Calculated properties

Crystal, Space group, observed, Functional, Result
Fe2O(AsO4), I41/amd, -, r2SCAN meta-GGA, crystallographic density Dx 4.57 g/cm^3; signed distance to the hull of all other phases (positive above) 54 meV/atom
rhombohedral TlCl2, "R3m, rhombohedral", "TlCl2 (scheelite type, I41/a): density 4.64 g/cm³", r2SCAN+rVV10, crystallographic density Dx 3.85 g/cm^3; cohesive energy 2.59 eV/atom
orthorhombic CdPt(CN)4, "Immm, orthorhombic", -, r2SCAN meta-GGA, crystallographic density Dx 3.76 g/cm^3; signed distance to the hull of all other phases (positive above) 251 meV/atom; cohesive energy 5.47 eV/atom
orthorhombic Cs2AuO2Br, "Cmcm, orthorhombic", -, r2SCAN+rVV10, crystallographic density Dx 6.08 g/cm^3; signed distance to the hull of all other phases (positive above) 24 meV/atom; cohesive energy 3.36 eV/atom
cubic potassium antimony hexafluoride, "Fm-3m, cubic", "KSbF6 (cubic, Ia-3): density 3.457 g/cm³", r2SCAN meta-GGA, crystallographic density Dx 2.46 g/cm^3; signed distance to the hull of all other phases (positive above) 19 meV/atom; cohesive energy 3.84 eV/atom
LiVCl3, C2/m, -, r2SCAN+U+rVV10, crystallographic density Dx 2.63 g/cm^3; signed distance to the hull of all other phases (positive above) 29 meV/atom
trigonal YAuTe2, "P-3m1, trigonal", -, r2SCAN+rVV10, crystallographic density Dx 8.10 g/cm^3; signed distance to the hull of all other phases (positive above) 159 meV/atom; cohesive energy 4.20 eV/atom
hexagonal Zr5GaSb3, "P6_3/mcm, hexagonal", -, r2SCAN meta-GGA, crystallographic density Dx 7.78 g/cm^3; cohesive energy 5.20 eV/atom; electronic density of states at the Fermi level N(EF) 0.38 per eV per atom
orthorhombic Ca2YH7, "Immm, orthorhombic", -, DFT (PBE), crystallographic density Dx 2.59 g/cm^3; signed distance to the hull of all other phases (positive above) 36 meV/atom; cohesive energy 2.94 eV/atom; electronic density of states at the Fermi level N(EF) 0.01 per eV per atom
monoclinic ScRh3B, "Pm, monoclinic", -, r2SCAN meta-GGA, crystallographic density Dx 8.46 g/cm^3; signed distance to the hull of all other phases (positive above) 82 meV/atom; cohesive energy 6.03 eV/atom; electronic density of states at the Fermi level N(EF) 0.68 per eV per atom
orthorhombic Y12Os2Cu2Ag3, "Immm, orthorhombic", -, r2SCAN meta-GGA, crystallographic density Dx 6.41 g/cm^3; signed distance to the hull of all other phases (positive above) 79 meV/atom; cohesive energy 4.49 eV/atom; electronic density of states at the Fermi level N(EF) 0.97 per eV per atom
orthorhombic Cu2FeGaS4, "P222_1, orthorhombic", -, r2SCAN meta-GGA, crystallographic density Dx 4.31 g/cm^3; signed distance to the hull of all other phases (positive above) 7 meV/atom; cohesive energy 4.01 eV/atom